DFT results

Q: What does RPBE on r²SCAN geometries give for La on Hf's site in HfB2 (P6/mmm) (remark: not checked against measurements; may not be converged with the cell's size)?
A: The heat of solution of lanthanum (references: bulk La and bulk Hf) is 4.28 eV.

Q: What does HSE06 on r²SCAN geometries give for an extra Ir atom in amorphous Si2N2O (charge +1, Fermi level at mid-gap, mean over cells' lowest sites) (remark: not checked against measurements; a learned potential made the glass; the guest binds to a flaw of the glass in some cells)?
A: The solution energy with a gas-phase Ir atom as reference is -2.81 eV.

Q: What does PBEsol on r²SCAN geometries give for Ti on Nb's site in NbSi2 (P6222) (remark: not checked against measurements)?
A: The heat of solution of titanium (references: bulk Ti and bulk Nb) is -0.09 eV.

Q: What does PBEsol on r²SCAN geometries give for an yttrium substitutional in tungsten (W) (Im-3m) (remark: not checked against measurements)?
A: The solution energy of Y relative to bulk Y is 1.89 eV.

Task: estimate the optB86b-vdW on r²SCAN geometries result for an antimony-for-silicon substitution in molybdenum disilicide (MoSi₂) (I4/mmm) (Δμi ≤ 0 and vacancy E_f ≥ 0 as the only bounds on the rich limits, no limits from other compounds) (remark: not checked against measurements; may not be converged with the cell's size).
Answer: dissolution energy of Sb from bulk Sb (Mo-rich) 1.46 eV and dissolution energy of Sb from bulk Sb (Si-rich) 2.15 eV

Q: What does DD-PBE0 on r²SCAN geometries give for amorphous SiOₓ (x = 1.5) containing one interstitial Ni atom (for q = 0, averaged over cells with only the lowest-energy site of each counted) (remark: not checked against measurements; the glass is a bond-switching model)?
A: The solution energy with a gas-phase Ni atom as reference is -0.90 eV.

Task: estimate the RPBE on r²SCAN geometries result for an yttrium-for-silicon substitution in nickel disilicide (NiSi₂) (Fm-3m) (remark: not checked against measurements).
Answer: heat of solution of yttrium (references: bulk Y and bulk Si) 0.77 eV

Q: What does PBEsol on r²SCAN geometries give for Bi on Ru's site in Ru2Al3 (I4/mmm) (remark: not checked against measurements)?
A: The heat of solution of bismuth (references: bulk Bi and bulk Ru) is 4.05 eV.

Task: estimate the DD-PBE0 on r²SCAN geometries result for an extra Rh atom in amorphous Zr2Al2O7 (charge +2, Fermi level at mid-gap, mean over cells' lowest sites) (remark: not checked against measurements; a learned potential made the glass).
Answer: solution energy with a gas-phase Rh atom as reference -2.74 eV

Task: estimate the RPBE on rescaled r²SCAN geometries result for interstitial N in VSi2 (P6222) (most stable site, N next to 2 Si and 3 V, N taken from N2 gas) (remark: not checked against measurements).
Answer: heat of solution without zero-point correction 2.11 eV and solution energy with zero-point vibrational energy (ZPVE) evaluated at the r2SCAN level 2.15 eV

Q: What does PBEsol on r²SCAN geometries give for interstitial V in amorphous Si₃N₄ (for q = 0, averaged over cells with only the lowest-energy site of each counted) (remark: not checked against measurements; a learned potential made the glass; the guest binds to a flaw of the glass in some cells)?
A: The solution energy referenced to bulk V is 1.05 eV and the solution energy with a gas-phase V atom as reference is -4.93 eV.

Task: estimate the PBEsol on rescaled r²SCAN geometries result for the nitrogen interstitial in tungsten carbide (WC) (P-6m2) (minimum-energy N_C kick-out configuration, N adjacent to 1 C, C host atoms displaced from lattice sites, N from N₂ gas) (remark: not checked against measurements).
Answer: heat of solution without zero-point correction 3.73 eV and solution energy with zero-point vibrational energy (ZPVE) evaluated at the r2SCAN level 3.82 eV

Q: What does r²SCAN+rVV10 on r²SCAN geometries give for interstitial Rh in amorphous Al₃O₃N (for q = 0, averaged over cells with only the lowest-energy site of each counted) (remark: not checked against measurements; a learned potential made the glass)?
A: The solution energy referenced to bulk Rh is 2.96 eV and the solution energy with a gas-phase Rh atom as reference is -2.83 eV.

Q: What does PBEsol on r²SCAN geometries give for a cobalt-for-tantalum substitution in tantalum nitride (Ta₅N₆) (P6₃/mcm) (most favorable crystallographically distinct site) (remark: not checked against measurements)?
A: The heat of solution of cobalt (references: bulk Co and bulk Ta) is 2.07 eV.

Q: What does DD-PBE0 on r²SCAN geometries give for Bi dissolved interstitially in amorphous silicon nitride SiN:H with 20% H (defect charge +1, EF at mid-gap, mean over cells (lowest-energy site in each)) (remark: not checked against measurements; the glass is a bond-switching model; the guest binds to a flaw of the glass in some cells)?
A: The solution energy with a gas-phase Bi atom as reference is 0.32 eV.

Q: What does r²SCAN on r²SCAN+rVV10 geometries give for one N2 molecule in SnO₂ (amorphous) (min.-energy site, 1 cell, d(center–nearest atom) = 1.36 Å in pristine glass, min. contact d(N···O) = 2.38 Å) (remark: not checked against measurements; a learned potential made the glass; bonds of the glass change; for the intact gas, which may also react with the glass)?
A: The energy of solution from the gas phase (negative if energetically favourable) is 1.88 eV.